- V_O with NH added, near the amorphous Al$_2$O$_3$/amorphous InGaZnO$_4$ interface, within non-crystalline Al$_2$O$_3$, 5.1 Å from interface no. 1: hybrid DFT (HSE06) (remark: one site in one model; a nearby site is lower; a lower state of another sort isn't counted; a lower structure may be missing; not checked against measurements) passivation reaction energy (negative if exothermic) exchanging atoms with N2 molecules and H2 molecules (Fermi level at mid-gap of amorphous InGaZnO4) 0.95 eV, passivation reaction energy (negative if exothermic) from NH3, releasing H2 (Fermi level at mid-gap of amorphous InGaZnO4) 2.06 eV
- V_O with NH added, near the amorphous HfO$_2$/amorphous In$_3$GaZn$_2$O$_8$ interface, within non-crystalline In$_3$GaZn$_2$O$_8$, 0.5 Å from interface no. 1: DFT (r2SCAN) (remark: one site in one model; a lower structure may be missing; not checked against measurements) passivation reaction energy (negative if exothermic) exchanging atoms with N2 molecules and H2 molecules (Fermi level at mid-gap of amorphous In3GaZn2O8) -0.63 eV, passivation reaction energy (negative if exothermic) from NH3, releasing H2 (Fermi level at mid-gap of amorphous In3GaZn2O8) 0.36 eV
- V_O–NH complex near the a-SiO$_2$/a-InGaZnO$_4$ interface (model 2), within non-crystalline InGaZnO$_4$, 2.3 Å from interface no. 1: HISS (remark: one site in one model; the defect moves or rebonds away from this site; an unsure charge correction; a lower structure may be missing; the passivant doesn't stay bonded at the defect; includes a wider rearrangement of the stack; not checked against measurements) passivation reaction energy (negative if exothermic) exchanging atoms with N2 molecules and H2 molecules (Fermi level at mid-gap of amorphous InGaZnO4) 1.55 eV, passivation reaction energy (negative if exothermic) from NH3, releasing H2 (Fermi level at mid-gap of amorphous InGaZnO4) 2.77 eV
- Si dangling bond (backed by three C) with added NH2 near the interface of SiO2 on the polar faces of 4H-SiC, distance from interface 1 0.8 Å, within 4H-SiC, (0001) Si-face in contact with SiO$_2$: HISS (remark: one site in one model; the site was built around H, so may be tight; a lower structure may be missing; the passivant also bonds to other atoms; not checked against measurements) passivation reaction energy (negative if exothermic) exchanging atoms with N2 molecules and H2 molecules (Fermi level at mid-gap of 4H-SiC) -1.96 eV, passivation reaction energy (negative if exothermic) from NH3, releasing 1/2 H2 (Fermi level at mid-gap of 4H-SiC) -0.74 eV
- O vacancy with added NH near the interface of HfO2/SiO2 on Si0.75Ge0.25(001) strained to Si, in amorphous SiO$_2$ on top of Si$_{0.75}$Ge$_{0.25}$(001), 0.1 Å away from their boundary, interface 1: HISS (remark: one site in one model; not checked against measurements) passivation reaction energy (negative if exothermic) exchanging atoms with N2 molecules and H2 molecules (Fermi level at mid-gap of Si0.75Ge0.25) -2.12 eV, passivation reaction energy (negative if exothermic) from NH3, releasing H2 (Fermi level at mid-gap of Si0.75Ge0.25) -0.89 eV
- Si dangling bond (backed by three O) with added NH2 near the interface of SiO2 on Si(001), within non-crystalline SiO$_2$, 3.1 Å from interface no. 1: hybrid DFT (HSE06) (remark: one site in one model; the site was built around H, so may be tight; a lower structure may be missing; not checked against measurements) passivation reaction energy (negative if exothermic) exchanging atoms with N2 molecules and H2 molecules (Fermi level at mid-gap of Si) -3.79 eV, passivation reaction energy (negative if exothermic) from NH3, releasing 1/2 H2 (Fermi level at mid-gap of Si) -2.68 eV
- Si$_4$O$_5$N$_2$/Si(001) interface, Si dangling bond (backed by three Si, a model of the Pb1 centre) with added NH2 near the interface, 1.1 angstroms inside the silicon from interface 2: hybrid DFT (HSE06) (remark: one site in one model; the site was built around H, so may be tight; a lower structure may be missing; not checked against measurements) passivation reaction energy (negative if exothermic) exchanging atoms with N2 molecules and H2 molecules (Fermi level at mid-gap of Si) -1.42 eV, passivation reaction energy (negative if exothermic) from NH3, releasing 1/2 H2 (Fermi level at mid-gap of Si) -0.31 eV
- O vacancy with added NH near the interface of amorphous Al2O3 on bixbyite In2O3(001), located in bixbyite-type In$_2$O$_3$ at a distance of 0.0 Å from interface 1: HISS (remark: one site in one model; not checked against measurements) passivation reaction energy (negative if exothermic) exchanging atoms with N2 molecules and H2 molecules (Fermi level at mid-gap of bixbyite In2O3) 0.11 eV, passivation reaction energy (negative if exothermic) from NH3, releasing H2 (Fermi level at mid-gap of bixbyite In2O3) 1.34 eV
- an O vacancy with added NH near the interface of amorphous HfO2 on amorphous InGa3Zn2O8, 0.7 Å into the amorphous InGa3Zn2O8 from interface 1: hybrid DFT (HSE06) (remark: one site in one model; a nearby site is lower; a lower state of another sort isn't counted; a lower structure may be missing; the passivant doesn't stay bonded at the defect; includes a wider rearrangement of the stack; not checked against measurements) passivation reaction energy (negative if exothermic) exchanging atoms with N2 molecules and H2 molecules (Fermi level at mid-gap of amorphous InGa3Zn2O8) -0.32 eV, passivation reaction energy (negative if exothermic) from NH3, releasing H2 (Fermi level at mid-gap of amorphous InGa3Zn2O8) 0.79 eV